Calculated properties

| formula | symmetry | functional | result |
|---|---|---|---|
| Sc₄SnGeO₄ | Cmmm | MACE-MPA-0 (machine-learned potential) | bulk modulus B 62 GPa |
| Cu₄In₄TeSe₃S₄ | P1 | vdW-DF2 | atomic volume 27 Å^3/atom |